DFT results

compound; space group; system; functional; remark; result
Sr2Fe(BO3)2; C2/m; -; r2SCAN+U; -; magnetic moment 0.00 μB/atom
TaNb2Mo2; Cmcm; -; r²SCAN; -; "reflectance (450 nm) 57 %; reflectance (550 nm) 57 %; reflectance (633 nm) 60 %; reflectance (650 nm) 61 %"
Au4Zn2AlSn; R-3m; 119Sn Mössbauer parameters; r²SCAN; -; "isomer shift against CaSnO3 or SnO2 (Sn) 2.74 mm/s; quadrupole splitting (Sn) -0.92 mm/s; field gradient Vzz (Sn) 11.1 ×10²¹ V/m²; field gradient's asymmetry (Sn) 0.00"
Cu2Ga2SeS3; C2; -; r²SCAN; -; "quadrupole coupling size (Ga) 1.87 MHz; highest NQR line (Ga) 1.02 MHz; field gradient Vzz (Se) -17.7 ×10²¹ V/m²; field gradient's asymmetry (Se) 0.71"
ErVO4; I41/amd; -; r²SCAN; -; "electron density of states mass 1.2 m_e; effective density of conduction states at 300 K 3.3e+19 per cm³; distance to the next conduction band 0.57 eV; hole mass 4.1 m_e; hole density of states mass 6.0 m_e; effective density of valence states at 300 K 3.7e+20 per cm³"
Zr4ON; I41md; -; r²SCAN; -; density 6.81 g/cm³
Sc6NiRh; I4/mmm; -; r²SCAN; -; "mean Bader basin volume (Sc) 18.3 Å³; mean Bader basin volume (Ni) 25.2 Å³; mean Bader basin volume (Rh) 30.4 Å³"
SrAu2Sn2; I4/mmm; -; r²SCAN; -; "plasma frequency 6.03 eV; rms Fermi velocity 9.46 ×10⁵ m/s; resistivity times mean free path 13.2 ×10⁻¹⁶ Ω m²; lowest plasma frequency 4.60 eV; highest plasma frequency 6.63 eV; resistivity times mean free path along best axis 11.1 ×10⁻¹⁶ Ω m²"
Sc3Pd; Pnma; -; r²SCAN; -; mean Bader charge (Pd) -3.01 e
Bi2CuMnO6; C2; -; r2SCAN+U; -; "electron density of states mass 2.3 m_e; effective density of conduction states at 300 K 8.6e+19 per cm³; distance to the next conduction band of its spin 1.49 eV; distance to the conduction bottom of the other spin 0.26 eV; hole mass 1.3 m_e; hole density of states mass 3.2 m_e"
Ca2Ag2Zn3; C2/m; -; r²SCAN; metallic, and in good metals electrons carry most of the heat; "bulk over shear modulus 2.47; longitudinal sound speed 3.89 km/s; transverse sound speed 2.00 km/s; mean sound speed 2.23 km/s; Debye temperature 243 K; minimum lattice thermal conductivity 0.58 W/(m K)"
ScMg16Al12; I-43m; -; r²SCAN; -; "nearest neighbours (Al–Al) 2.65 Å; nearest neighbours (Mg–Al) 2.86 Å; nearest neighbours (Mg–Mg) 3.02 Å; nearest neighbours (Sc–Al) 3.17 Å"